PET-MAD-S 1.6+D3(BJ) (machine-learned potential) run on Ga3AlAsSb3 in No. 160, +1.5% biaxial strain parallel to (0001) finished: energy relative to the unstrained structure = 4.903 meV atom⁻¹, ⟨σ∥⟩ (tension positive) = 1.867 GPa
PET-MAD-S 1.6 (machine-learned potential) run on GaInPSb in No. 160, +1.6% axial strain in the [0001] direction finished: energy relative to the unstrained structure = 2.160 meV atom⁻¹, uniaxial stress (tension positive) = 1.575 GPa